Q: What does HSE06+SOC give for CuGe2P3 in Cc?
A: The undoped Seebeck coefficient (third, 300 K) is -662 μV/K, the undoped Seebeck coefficient (third, 600 K) is -375 μV/K and the undoped Seebeck coefficient (third, 900 K) is -245 μV/K.

Q: What does r2SCAN give for Ca10(PO4)6Te in #147?
A: The vibrational free energy (50 K) is 80 meV/atom, the vibrational free energy (100 K) is 79 meV/atom, the vibrational free energy (200 K) is 69 meV/atom, the vibrational free energy (298 K) is 53 meV/atom, the vibrational free energy (600 K) is -30 meV/atom and the vibrational free energy (1000 K) is -193 meV/atom.

Task: estimate the r2SCAN result for TaFeP in #62.
Answer: plasma energy (a) 1.6 eV, plasma energy (b) 2.1 eV and plasma energy (c) 1.9 eV

Task: estimate the r2SCAN+rVV10 result for CuGaSnSe4 in #82 (at T = 300 K).
Answer: lattice thermal conductivity within one 100 nm grain (a) 2.7 W/(m K), lattice thermal conductivity within one 100 nm grain (b) 2.7 W/(m K) and lattice thermal conductivity within one 100 nm grain (c) 3.0 W/(m K)